Simulation summary

Calculations on Ca1 O4 Tm2 (No. 62) with DFT (r2SCAN) yield an atomic volume of 13 Å^3/atom.
With DFT (r2SCAN), we obtain for Ni3 Si2 Y1 (No. 191) an atomic volume of 14 Å^3/atom.